First-principles data

[r²SCAN-D4//ωB97X-D3(BJ)] metathesis reaction Ga(CH3)3 + SiF4 → Ga(CH3)2F + SiF3CH3 in the gas phase (remark: not checked against measurements): enthalpy change from reactants to products at 298 K = -3.3 kJ/mol
[optB88-vdW//rev-vdW-DF2] SiHCl3* dissociation to SiHCl2* and Cl* on the Ni/Si-terminated NiSi(111) surface at a preadsorbed Ni coverage of 7.8 nm⁻², supercell area of 1.16 nm² (remark: the same calculation in rev-vdW-DF2 missed its lab check on clean surfaces' barriers; an adsorbed state may be short-lived; only an estimate, as no saddle converged): activation energy of the reverse reaction from the separately adsorbed products = 1.30 eV
[r²SCAN+rVV10] a shorted capacitor of polar (Pca21) HfO2 (001) between Mo(110) electrodes, 8 cation planes thick, bcc Mo strained to fit the film, abrupt single-domain model, polarization counted from cubic fluorite, with 1 O removed for each outermost cation at its top interface, polarized away from the top interface, planes counted from the interface that the polarization points away from (remark: not checked against measurements): mean net Bader charge on the cations of cation layer 1 = 2.11 e, mean net Bader charge on the cations of cation layer 2 = 2.65 e, mean net Bader charge on the cations of cation layer 3 = 2.65 e, mean net Bader charge on the cations of cation layer 4 = 2.65 e, mean net Bader charge on the cations of cation layer 5 = 2.66 e, mean net Bader charge on the cations of cation layer 6 = 2.66 e
[HSE] h-BN (P63/mmc), B on N's site next to Mg on B's site, at the measured lattice, charge +2, spin 1/2, about Cs symmetry, nucleus: Mg with 3 N at 2.15 to 2.18 Å and 1 B at 2.28 Å, part of the defect, 2.28 Å from the atom with the most spin: spin density integrated over the atom's Voronoi cell = 0.067 electrons, integrated s spin density inside the atomic PAW sphere = 0.010 electrons, atomic p spin population ρ_p (PAW sphere) = 0.004 electrons, atomic d spin population ρ_d (PAW sphere) = 0.005 electrons